r2SCAN gives GaScSr2S5 (space group Cmc2_1) a u_rms(Sr) along a at 298 K of 0.085 Å, a root mean square displacement (RMSD) of Sr along the crystallographic b axis at 298 K of 0.114 Å, an rms displacement of Sr along c at 298 K of 0.110 Å, a u_rms(Sc) along a at 298 K of 0.084 Å, a root mean square displacement (RMSD) of Sc along the crystallographic b axis at 298 K of 0.092 Å and an rms displacement of Sc along c at 298 K of 0.093 Å. r²SCAN + spin-orbit coupling predicts that Ti4FeRh3 (space group P4/mmm) has a MCA constant of -0.050 MJ/m³ and a magnetocrystalline anisotropy (MCA) of -0.036 meV per magnetic atom. HSE06 + spin-orbit coupling predicts that electron carriers in 33R-carborundum has a 300 K Seebeck coefficient when doped to 1e+18 carriers per cubic centimeter of -508 μV K⁻¹, a 300 K Seebeck coefficient when doped to 1e+19 carriers per cubic centimeter of -312 μV K⁻¹, a 300 K Seebeck coefficient when doped to 1e+20 carriers per cubic centimeter of -135 μV K⁻¹ and a 300 K Seebeck coefficient when doped to 1e+21 carriers per cubic centimeter of -36 μV K⁻¹. r²SCAN with HSE06 band edges predicts that interstitial O (O_i) in Ca6K2Si4O15 (space group P2/c) (Δμ at the growth limit of lowest defect ΔHf) has an E_f(q = +2, EF = E_VBM) of 0.84 eV. r2SCAN predicts that SrIrCu (space group Imma) has a size of the Ir NMR quadrupolar coupling CQ of 365 MHz and an Ir NQR frequency ν_NQR (highest line) of 182 MHz. r²SCAN + spin-orbit coupling predicts that CoCrWO6 (space group P42nm) has a Co orbital magnetic moment (spin quantization axis along c) of 0.004 μB, a Cr orbital magnetic moment (spin quantization axis along c) of -0.028 μB, a W orbital magnetic moment (spin quantization axis along c) of -0.004 μB, an orbital magnetic moment of cobalt with spins along the b axis of 0.006 μB, an orbital magnetic moment of chromium with spins along the b axis of -0.023 μB and an orbital magnetic moment of tungsten with spins along the b axis of -0.004 μB. r²SCAN with HSE06 band edges gives Fe incorporated on the Ti sublattice (Fe_Ti) in BaTi2O5 (BT2) (space group Pnma) (4c site (0.27, 0.25, 0.9), most favorable growth conditions for this defect) an E_f(q = +1, EF = E_VBM) of -0.77 eV. r²SCAN + spin-orbit coupling gives Ru2TlRb3O8 (space group P-3m1) a Ru orbital magnetic moment (spin quantization axis along c) of -0.048 μB and an orbital magnetic moment of ruthenium with spins along the a axis of -0.045 μB. r²SCAN+U+rVV10 gives FeO3 (space group C2/m) a magnetization M of 0.0 μB/atom. r2SCAN gives scandium oxide/indium antimonide (remark: a learned potential made the glass; this method failed its lab check) an insulator density of 3.718 g/cm3 and an insulator ε∞ of 4.258. r²SCAN+rVV10 with HSE06 band edges gives cadmium tin arsenide (100) on palladium diselenide (001) (remark: this method missed its lab check) a CBO (CdSnAs2 − PdSe2) of -0.42 eV. r²SCAN+rVV10 gives NbRu (101) on a boron arsenide (100) substrate a shortest interfacial contact distance of 2.08 Å and an interface dipole Δ of -0.29 eV. HSE06 predicts that Fe on Ga's site in zinc-blende GaAs (space group F-43m) has a (0/1-) level relative to the valence band maximum of 0.37 eV and a (0/1-) level's depth below the conduction band minimum of 0.98 eV. In experiments on GaAs (F-43m), the defect level above the valence band is 0.37 eV (for Fe, acceptor, one of two levels) and the defect level below the conduction band is 0.85 eV (for Fe, 218 K, acceptor, substitutional, DLOS). HSE06 predicts that a Co interstitial (Co_i) in a-Zn0.2Sn0.2O0.6 (site-averaged) (remark: this method failed its lab check; a learned potential made the glass; only 1 of 6 sites gave a value) has a (1+/0) level relative to the valence band maximum of 2.94 eV and a (1+/0) level's depth below the conduction band minimum of -0.42 eV. r2SCAN predicts that Zr3Zn3C (space group Fd-3m) has a first (lowest) plasmon energy of 16.14 eV. GW (G₀W₀@r²SCAN) gives Ga2CuAgSe4 (space group I-4) a computed minimum direct band gap of 1.35 eV, a computed band-gap energy (incl. SOC) of 1.33 eV and a computed minimum vertical band gap in the presence of SOC of 1.33 eV.